DFT results

[DFT-HSE06] ruthenium tungsten phosphide RuWP2 in P6_3/mmc: bulk modulus = 253 GPa